[HSE06//r²SCAN+rVV10] fluorinated MgO(111) surface (13.1 bridging F/nm²) after substitution of 2.2 O/nm² with 2 F per O, removal of one surface atom as MgF2(g), 0.92 nm² cell (remark: not checked against measurements; a rebuilt layer, which a real surface needn't reach; an upper bound): energy required for removal at the least strongly held site found, any ligands being taken from the surface = 3.09 eV
[BEEF-vdW on rev-vdW-DF2 geometries] adsorbate-free α-Al2O3(0001), ordered monolayer of the carboxylic acid C12H22O2 (R-COOH → RCOO* + H*, R = undec-10-enyl, H* on a surface anion), 3.41 molecules per nm², 2 per cell (remark: not checked against measurements): grafting energy per molecule from the vapour onto the ungrafted surface (favourable when negative) = -2.87 eV
[rev-vdW-DF2] reaction Ru(acac)* + H* → Ru* + Hacac* on Ru(10-15), Hacac: acetylacetone (enol), acac: acetylacetonate (remark: the saddle is only one stage's, and another may be higher; DFT didn't follow the whole path): breaking Ru-O bond distance at the TS = 2.23 angstrom, O-H bond length in the transition state (forming bond) = 1.36 angstrom, magnitude of the imaginary vibrational wavenumber at the saddle point, slab kept rigid = 1309 cm^-1, total net Bader charge of the adsorbed species in the TS geometry = -0.59 e, zero-point energy contribution to the forward activation barrier = -0.08 eV
[r²SCAN+rVV10] Sr-doped m-Hf0.5Zr0.5O2 (P21/c), 3.12 cat% Sr, with 1.56% compensating O vacancies, clamped to the polar phase's (001) plane at -2% biaxial strain, in its own lowest orientation, one quasi-random Zr16Hf15SrO63 cell: mean Born dynamical charge of Sr = 2.69 e, mean Born dynamical charge of Hf = 5.17 e, mean Born dynamical charge of Zr = 5.24 e, mean Born dynamical charge of O = -2.60 e
[ωB97M(2)//PBE0-D3(BJ)] gas-phase reaction Be(NEt2)2 → Be(NHEt)(NEt2) + C2H4 (remark: not checked against measurements): enthalpy of activation at 298 K (one step) = 288.7 kJ mol⁻¹
[HSE06] cation-deficient wurtzite Al0.75Sc0.25N with 4.17% of cation sites vacant to compensate Zr on 12.5% of cation sites, stress-free, one quasi-random Al28Sc12Zr6N48 cell (remark: the same calculation in r2SCAN+rVV10 missed its lab check): ε∞,⊥ = 5.01, high-frequency relative permittivity ε∞ along c = 5.24
[r²SCAN+rVV10] one Rh atom on a free-standing trigonal-prismatic (1H) MoSe2 monolayer lacking one Se atom in the upper face and the Se atom directly beneath it, where it lands (remark: this method missed its lab check): normal distance to the central plane of the 2D layer = 1.90 angstrom
[PBE0-D3(BJ)] gaseous AsEt3: electric dipole moment = 1.09 D, E_HOMO = -6.38 eV, calculated HOMO-LUMO energy gap = 6.25 eV, ZPE correction to the electronic energy = 517.4 kJ mol⁻¹, standard molar entropy S°_m(298 K) = 426 J/(mol K), harmonic IR peak position of the most intense band = 3044 cm^-1
[RPBE//rev-vdW-DF2] NiAl(110) slab with Al/Ni termination and a CH3C adsorbate layer, 0.94 nm² cell (remark: not checked against measurements): E_form per adsorbate (mean, 1.1 nm⁻², reference states CH4(g), H2(g)) = 2.74 eV, E_form per adsorbate (mean, 2.1 nm⁻², reference states CH4(g), H2(g)) = 2.77 eV, E_form per adsorbate (mean, 3.2 nm⁻², reference states CH4(g), H2(g)) = 2.82 eV, E_form per adsorbate (mean, 4.3 nm⁻², reference states CH4(g), H2(g)) = 2.88 eV, E_form per adsorbate (mean, 5.3 nm⁻², reference states CH4(g), H2(g)) = 2.92 eV, E_form per adsorbate (mean, 6.4 nm⁻², reference states CH4(g), H2(g)) = 2.95 eV
[HSE06 on r²SCAN geometries] amorphous In-Ga-Zn oxide (In:Ga:Zn = 1:3:2), In atom (bonded to 5 O; to 6 O without the defect; 2.22 Å from the defect) at an O vacancy (charge +2; the missing O was bonded to 2 In and 1 Zn; nearest metals In at 2.2 Å, In at 2.5 Å, Zn at 2.7 Å, Ga at 3.4 Å and Ga at 3.5 Å) (remark: such values missed their lab check, which had only other elements; a learned potential made the glass; includes a lasting rearrangement of the glass): ¹¹⁵In NMR quadrupolar coupling parameter C_Q = 213 MHz
[rev-vdW-DF2//r²SCAN+rVV10] TiN (100), bare, reaction Ru(dmbd)(CO)3 → Ru(dmbd)(CO)2* + CO* (Ru(dmbd)(CO)3 = tricarbonyl(2,3-dimethylbutadiene)ruthenium) at a full inhibitor layer of butylphosphonic acid (bound by BuPO3H2 → PC4H10O3* + ½ H2; 5.6 per nm²), 1.78 nm² cell (remark: not checked against measurements; a surface atom is drawn up, over an unknown barrier; from a constrained structure, not a true saddle; its electronic state is in doubt): transition-state level, with the zero of energy at the separated reactants = 10.85 eV, ETS − EIS, with the adsorbed state as initial state (IS) = 11.24 eV, ΔE‡ shift of the TS level by the inhibitor (inhibited − uninhibited, best site on each) = 11.41 eV
[PBE0-D3(BJ)//ωB97X-D3(BJ)] gas-phase ion-pair formation e⁻ + TeCl(OiPr) → TeCl⁻ + OiPr⁺ (rearranged) + e⁻ (remark: not checked against measurements): 0 K thermochemical threshold energy = 5.58 eV
[PBEsol] P42/nmc-phase HfO2 whose cation sites are 6.25% Al and whose O sites are 1.56% vacant, the vacancies compensating the dopant, clamped to the polar phase's (001) plane at 0% biaxial strain, in its own lowest orientation, one quasi-random Hf30Al2O63 cell (remark: the same calculation in r2SCAN+rVV10 missed its lab check; the tetragonal cell is distorted, and is tetragonal only on average): orientationally averaged static dielectric constant, clamped cell = 29.8, static εzz at fixed strain, z along the film normal and the fourfold axis normal to z = 35.1, lowest principal clamped static permittivity ε^S = 21.4, intermediate principal value of the clamped static dielectric tensor = 32.3, greatest principal value of the static relative permittivity tensor at zero strain change = 35.7
[rev-vdW-DF2//r²SCAN+rVV10] Co(0001) (clean surface), full inhibitor layer of acetylacetone (enol) (bound by Hacac → C5H7O2* + ½ H2), 1.47 nm² cell, 2.7 molecules per nm² (remark: r2SCAN+rVV10 missed its lab check on layers' densities and losses): mean ΔE_rxn per molecule = -0.97 eV, ΔE_rxn for re-adsorbing the most weakly bound molecule = -0.69 eV
[HISS] O interstitial near the amorphous HfO2/amorphous InGaZn4O7 interface, 1.2 Å into the amorphous HfO2 from interface 1, bonded to 2 O at charge +2, bonded to 2 Hf + 1 Zn at charge -2 (remark: one site in one model; a metastable level in HSE06; its depth differs with its charge; the same calculation in HSE06 missed its lab check): thermodynamic transition level ε(+2/+1) relative to the valence band maximum of amorphous InGaZn4O7 = 2.07 eV
[r2SCAN] β-silicon nitride (P6_3/m), Ge incorporated on the Si sublattice next to an O interstitial, charge 0: N Bader charge (one atom, 1.1 Å from the defect center) = -1.40 e, N Bader charge (one atom, 2.0 Å from the defect center) = -2.10 e, Si Bader charge (one atom, 2.3 Å from the defect center) = 3.13 e, N Bader charge (one atom, 2.4 Å from the defect center) = -2.09 e, Si Bader charge (one atom, 2.5 Å from the defect center) = 3.11 e, Si Bader charge (one atom, 2.7 Å from the defect center) = 3.12 e
[transition-state theory on r²SCAN+rVV10] otherwise H-covered Ge(110), reaction Si3H8(g) → Si2H5* + SiH3* (dissociative adsorption) at two bonded surface atoms (bare Ge and bare Ge), 1.36 nm² cell (remark: this method missed its lab check on barriers): log10 of the number of barrier crossings per second per free site from the gas at 1 Torr, 300 °C = -2.6, log10 of the number of barrier crossings per second per free site from the gas at 1 Torr, 400 °C = -2.2, log10 of the number of barrier crossings per second per free site from the gas at 1 Torr, 500 °C = -1.8, lg(k/s⁻¹), adsorbed state → TS, at 300 °C = 5.1, lg(k/s⁻¹), adsorbed state → TS, at 400 °C = 6.1, lg(k/s⁻¹), adsorbed state → TS, at 500 °C = 6.9
[a collision-limit estimate on CCSD(T)//PBE0-D3(BJ) with Lindemann falloff] gas-phase reaction Al(CH3)2I → Al(CH3)2 + I (remark: not checked against measurements): log10 of an upper bound on the rate constant in s⁻¹ at 300 °C, in 100 Pa of N2 = -16.8
[ωB97X-D3(BJ)] gaseous TiMe4⁺, doublet, rearranged, cation of: tetramethyltitanium: charge on the Ti atom from Hirshfeld population analysis (HPA) = 0.63 e, Hirshfeld spin population on the Ti atom = 0.97
[rev-vdW-DF2//r²SCAN+rVV10] β-ZrF4(100), reaction Zr(acac)4* → Zr vacancy + Zr(acac)4(g) at a top Zr atom (originally bonded to 6 F), 1.54 nm² cell (remark: not checked against measurements; a state may be metastable; crowded by its periodic images): energy required for desorption of the etch product = 2.89 eV
[r2SCAN] low-density amorphous InGaZnO4 (5.24 g/cm³), O atom (neighbours Ga at 1.81 Å (which has 4 O), Zn at 1.99 Å (3 O), In at 2.11 Å (5 O); 3.18 Å from the defect) at an O vacancy holding one H (charge 0; as H on metal; the missing O was bonded to 1 Ga and 2 Zn; nearest metals Ga at 1.7 Å, Zn at 1.8 Å, Zn at 1.8 Å, In at 3.1 Å and Zn at 3.5 Å) (remark: not checked against measurements; a learned potential made the glass; it may ionize in a larger cell; this form is never the stable one in HSE06): ¹⁷O isotropic hfcc = -62.4 MHz, ¹⁷O hyperfine coupling Axx (smallest-magnitude principal value) = -54.1 MHz, intermediate-magnitude principal value of the ¹⁷O hyperfine tensor = -54.3 MHz, principal ¹⁷O hyperfine coupling constant of largest magnitude = -78.7 MHz
[rev-vdW-DF2] decomposition of adsorbed Rh(CH3)(CO)2 to adsorbed Rh(CO)2 and adsorbed CH3 on the Rh(211) surface (remark: this method puts whole depositions too far uphill): ΔrE for separately adsorbed species = -0.29 eV
[DD-RSH-CAM] CuAu-I AlGaAs2, Mg incorporated on the Al sublattice, an ordered alloy (remark: this method missed its lab check): q_max (stable charge states) = 0.00 e, lowest stable charge state = -1 e
[r²SCAN + a Boltzmann size-effect model] AlB2-type vanadium diboride (P6/mmm), averaged over orientations, single crystal with fully diffuse surfaces (remark: not checked against measurements; its bulk resistivity comes from a calculation that missed its lab check): ρ(295 K) of a square wire, w = h = 5 nm = 22.4 micro-ohm cm, ρ(295 K) of a square wire, w = h = 10 nm = 15.1 micro-ohm cm, ρ(295 K) of a square wire, w = h = 20 nm = 11.4 micro-ohm cm, ρ(295 K) of a square wire, w = h = 50 nm = 9.30 micro-ohm cm
[r²SCAN with a full core hole] a-InGaZnO (In:Ga:Zn = 10:1:1), hydroxyl's O at interstitial H (charge +1) (remark: such values missed their lab check; a learned potential made the glass; some sites aren't minima in HSE06; some sites include a lasting rearrangement of the glass): O K-edge XAS onset energy averaged over the 7 sites coordinated by 3 In (at a cross section of 0.25 Mb, broadened by 1 eV, aligned to the experimental ZnO peak) = 533.25 eV, center of gravity of the O K-edge absorption from 528 to 548 eV (mean of 15 sites, 1 eV broadening, energy scale calibrated to the measured ZnO peak) = 539.24 eV, min E_centroid across 15 sites for O K-edge XAS (528–548 eV, 1 eV broadening, calibrated on the measured ZnO peak) = 538.80 eV, center of gravity of the O K-edge absorption spectrum between 528 and 548 eV (broadened by 1 eV, calibrated against the measured peak of ZnO, highest of 15 sites) = 539.77 eV, O K-edge centroid scatter (1σ, 15 sites) = 0.30 eV, centroid of the O K-edge X-ray absorption spectrum between 528 and 548 eV, broadened by 1 eV, aligned to the experimental peak of ZnO and averaged over the 4 sites where O is coordinated by 2 In = 539.31 eV
[rev-vdW-DF2] α-cristobalite SiO2(101) surface with 4.9 single silanol groups per nm², band of the skeletal bend at C bonded to Mo and O (mixed with the skeletal bend at Mo bonded to five C and O; antisymmetric Mo-C stretch of C bonded to Mo and O; the 4th highest in wavenumber of 4 such; 5 modes per cell) at the reacting site after the step Mo(CO)6 → Mo(CO)5* + CO, 1.6 nm² cell (remark: not checked against measurements; the product may have lower forms; less sure, as it couples to atoms that were held): IR intensity per cell from the dynamic dipole normal to the surface = 22 km/mol
[rev-vdW-DF2] Al(Me-amd)Cl adsorbed on Al/Sc-terminated Al3Sc(111), Me-amd: N,N'-dimethylacetamidinate (remark: this method missed its lab check): formation energy referenced to solid Al and gas-phase CH4, NH3, HCl and H2 = 0.91 eV
[PW6B95-D3(BJ)//ωB97X-D3(BJ)] association complex formed by RuF5 and BH3 in the gas phase before they exchange ligands to yield RuHF4 and BH2F, quartet (remark: not checked against measurements): enthalpy minus the summed enthalpies of the isolated reactants, all at 298 K = -75.9 kJ mol⁻¹
[ωB97X-D3(BJ)] gaseous SbH2(NHMe), name: dihydrido(methylamido)antimony: zero-point vibrational energy (ZPVE) = 1.860 eV
[ωB97M-V//ωB97X-D3(BJ)] gas-phase dissociative ionization e⁻ + AlMe2(NHMe) → AlMe2⁺ + NHMe + 2 e⁻ (remark: not checked against measurements): 0 K thermochemical threshold energy = 10.42 eV
[scalar-relativistic MP2] an isolated pair of neutral N and Ta atoms, lowest electronic state found, relative to the separate atoms (remark: not checked against measurements): E_int at R = 0.2 Å = 8078.8 eV, E_int at R = 0.25 Å = 4922.2 eV, E_int at R = 0.3 Å = 3201.8 eV, E_int at R = 0.35 Å = 2148.4 eV, E_int at R = 0.4 Å = 1477.8 eV, E_int at R = 0.45 Å = 1045.3 eV
[HSE06 on r²SCAN geometries] SiC (silicon carbide) (P6_3mc), single Shockley stacking fault (4,2) on (0001), 6H polytype, Zhdanov numbers counted towards the Si face, under 3% compressive strain along the plane's normal, counting the work against that constant stress (remark: not checked against measurements): planar fault energy = 2.2 mJ/m²